r²SCAN molecular dynamics run on initially bare Cu(110), then modified (added H: 1.4 per nm²), recoil ejection of CuH from the surface, kick along the outward normal to the group CuH as a whole with ligands that it shared with its neighbours, which has 7 Cu-Cu and 2 H-Cu bonds to the surface and whose Cu lies 0.51 Å below the highest atom, 0.72 nm² cell at 0 K (remark: not checked against measurements) finished: estimated asymptotic outward kinetic energy of CuH for an initial recoil energy of 4.787 eV = 0.20 eV, estimated asymptotic outward kinetic energy of CuH for an initial recoil energy of 5.348 eV = 0.88 eV, estimated asymptotic outward kinetic energy of CuH for an initial recoil energy of 6.305 eV = 1.94 eV